First-principles data

Bi₃SbSTe₅ (space group No. 160)
functional: HSE06+D3(BJ)
calculated band gap: 0.8 eV

CsGeBiBr6 (space group P312)
functional: r2SCAN
lowest optical phonon at the zone centre (negative if imaginary): -26.42 cm⁻¹
mean electronic relative permittivity: 3.517
long-wavelength refractive index (mean over directions): 1.875

Na2AuGaF6 (space group C2/m), on the lattice of Ag2AuGaF6
functional: HSE06
calculated smallest direct gap: 4.614 eV

Sr₂PbSb₂ (space group No. 36)
functional: PBEsol
formation energy: -0.7 eV/atom